Formula, Space group, Functional, Result, experiment
chromium hafnium zirconium nitride (Cr2HfZrN4), No. 160, MACE-MPA-0 (machine-learned potential), second-order elastic constant C44 117.3 GPa; Poisson's ratio νH in the Hill approximation 0.294, -
Ta-Pt compound Ta8Pt, No. 139, EAM (force field), second-order elastic constant C44 81.64 GPa; Poisson's ratio νH in the Hill approximation 0.350; longitudinal wave speed cL in a polycrystal 4.035 km/s; polycrystalline transverse sound velocity 1.938 km/s; Debye temperature derived from elastic moduli 248.0 K, -
silver indium aluminum selenide (Ag3InAl2Se6), No. 82, PET-MAD-S 1.6+D3(BJ) (machine-learned potential), second-order elastic constant C44 20.08 GPa; Poisson's ratio νH in the Hill approximation 0.372, -
sodium rhodium sulfide (NaRhS2), No. 164, SOGGA, second-order elastic constant C44 29.88 GPa; Poisson's ratio νH in the Hill approximation 0.285; longitudinal wave speed cL in a polycrystal 5.267 km/s; polycrystalline transverse sound velocity 2.886 km/s; Debye temperature derived from elastic moduli 370.0 K, -
Pt3Cu2Al2, R3m, PET-MAD-S 1.6 (machine-learned potential), second-order elastic constant C44 58.09 GPa; Poisson's ratio νH in the Hill approximation 0.334, -
B8 AlAs, -, GGA-PBEsol, second-order elastic constant C44 35.21 GPa; Poisson's ratio νH in the Hill approximation 0.308; longitudinal wave speed cL in a polycrystal 5.529 km/s; polycrystalline transverse sound velocity 2.911 km/s; Debye temperature derived from elastic moduli 369.3 K, "AlAs (F-43m): longitudinal speed of sound 5.7 km/s (approximate, derived from GaAs/AlAs superlattice line frequencies with elastic model, along growth axis, Raman folded acoustic phonons); AlAs (sphalerite, F-43m): Debye temperature 417 K; AlAs (zincblende, F-43m): Poisson's ratio 0.3"
Mg-Y-Bi compound Mg3Y4Bi, No. 166, PET-OMAD-S (machine-learned potential), second-order elastic constant C44 18.07 GPa; Poisson's ratio νH in the Hill approximation 0.318; longitudinal wave speed cL in a polycrystal 3.777 km/s; polycrystalline transverse sound velocity 1.950 km/s; Debye temperature derived from elastic moduli 217.9 K, -
Rb5AuO2Te, No. 123, r²SCAN, second-order elastic constant C44 7.14 GPa; Poisson's ratio νH in the Hill approximation 0.300; longitudinal wave speed cL in a polycrystal 2.911 km/s; polycrystalline transverse sound velocity 1.555 km/s; Debye temperature derived from elastic moduli 159.8 K, -
Ti-Co-Ni-Al compound Ti2Co3Ni4Al5, No. 99, PET-OMat-S (machine-learned potential), second-order elastic constant C44 98.21 GPa; Poisson's ratio νH in the Hill approximation 0.329, -
MgCrO3, R-3, MACE-MPA-0 (machine-learned potential), second-order elastic constant C44 58.91 GPa; Poisson's ratio νH in the Hill approximation 0.330; longitudinal wave speed cL in a polycrystal 7.747 km/s; polycrystalline transverse sound velocity 3.902 km/s; Debye temperature derived from elastic moduli 600.2 K, -
Sc-Ir-Ga compound ScIrGa, No. 189, PET-OMat-S (machine-learned potential), second-order elastic constant C44 52.26 GPa; Poisson's ratio νH in the Hill approximation 0.393; longitudinal wave speed cL in a polycrystal 4.157 km/s; polycrystalline transverse sound velocity 1.744 km/s; Debye temperature derived from elastic moduli 226.9 K, -
Pb3Sn3S2Se4, No. 164, PET-OMAD-S (machine-learned potential), second-order elastic constant C44 43.67 GPa; Poisson's ratio νH in the Hill approximation 0.307; longitudinal wave speed cL in a polycrystal 3.425 km/s; polycrystalline transverse sound velocity 1.808 km/s; Debye temperature derived from elastic moduli 202.0 K, -